Computed values

Task: estimate the PBEsol result for Ni_{Cu} in tetragonal spinel CuCr₂O₄ (sublattice concentration 1/4).
Answer: DOS near EF (about ±0.4 eV) 0.696 states/eV per atom, DOS spin polarization near EF 57.39 %, total spin magnetic moment of the cell 21.93 μ_B and highest spin magnetic moment among all atomic sites 2.321 μ_B

Task: estimate the HSE06 result for orthorhombic ordered Zr₀.₆₂₅Ti₀.₃₇₅N (space group Cmm2, #35).
Answer: DOS near EF (about ±0.4 eV) 0.315 states/eV per atom

Task: estimate the LAK result for a neutral Y vacancy in YFe2GeP (space group I4mm) (25-atom cell) (remark: doubtful: the average over energy may be far from the value at the Fermi level itself, and can even change the other way).
Answer: DOS near EF (about ±0.4 eV) 0.693 states/eV per atom

Task: estimate the PBEsol result for Pt substituting for Ti in B2 TiCo (space group Pm-3m) (1 in 16).
Answer: DOS near EF (about ±0.4 eV) 1.011 states/eV per atom, DOS spin polarization near EF 9.09 %, total spin magnetic moment of the cell 5.361 μ_B and highest spin magnetic moment among all atomic sites 0.602 μ_B